DFT-r2SCAN predicts that orthorhombic BaLaAlO4(0 1 1) [P212121, #19] (top layer a half layer of O, then O) has a surface energy per unit area of 1.04 J m-2.